Computed values

formula; space group; method; unit-cell parameter a [angstrom]; cell parameter along the b axis [angstrom]; lattice parameter c [angstrom]
scandium lead niobium oxide ScPb2NbO6; Amm2, no. 38; DFT-PBEsol; 8.033; 5.794; 5.894